Simulation summary

According to DFT (r2SCAN), wurtzite Al0.75Sc0.25N with Y on 16.7% of the cation sites ((0001) film at 0% biaxial strain, one quasi-random Al28Sc12Y8N48 cell) (remark: the same calculation in r2SCAN+rVV10 missed its lab check) has a squared thickness-mode coupling factor k_t² of 19.5 %.
According to r²SCAN + transition-state theory with r²SCAN vibrations, RuAl in Pm-3m (0.2 at.% excess Al) (remark: this method missed its lab check on diffusion in compounds; uses lower magnetic states in which it wasn't relaxed; a lower path may exist) has an Ea of the formula-unit net-transport diffusivity (not tracer) at 300 °C of 3.23 eV, a log10[Df.u. (cm² s⁻¹)] for net mass transport of complete formula units, not tracer diffusion, at 100 °C of -48.5, a log10[Df.u. (cm² s⁻¹)] for net mass transport of complete formula units, not tracer diffusion, at 300 °C of -33.3, a log10[Df.u. (cm² s⁻¹)] for net mass transport of complete formula units, not tracer diffusion, at 400 °C of -29.1, a D0 for net transport of whole formula units (not tracer) of 1e-05 cm²/s and a Va of Df.u. (net-transport diffusivity of whole formula units, not tracer) of 1.05 atomic volumes.
At the r²SCAN-D4//ωB97X-D3(BJ) level, the vapor-phase ligand metathesis of Rh(CH₂CHCH₂)₃ with SiH₂Cl₂ giving Rh(CH₂CHCH₂)₂Cl and SiH₂ClCH₂CHCH₂ (remark: not checked against measurements) shows a ΔHr(T = 298 K) of 43.0 kJ mol⁻¹.
At the r²SCAN-D4//ωB97X-D3(BJ) level, gaseous ZrBr2⁻ (doublet, anion of: zirconium dibromide) (remark: a ground state's spin is unsure) shows an Eel(quartet) − Eel(doublet) of -0.22 eV.